DFT results

a single In adatom on Si(100)-(2×1), with one Cl on each dimer atom was studied in transition-state theory on r2SCAN+rVV10 (remark: this method missed its lab check on barriers; may depend on the cell and k-mesh), where its per-path rate constant for hopping in the lowest-barrier direction at 25 °C equals 1.2e+06 s⁻¹, its per-path rate constant for hopping in the lowest-barrier direction at 100 °C equals 1.8e+07 s⁻¹, its per-path rate constant for hopping in the lowest-barrier direction at 250 °C equals 4e+08 s⁻¹ and its per-path rate constant for hopping in the lowest-barrier direction at 400 °C equals 2.2e+09 s⁻¹.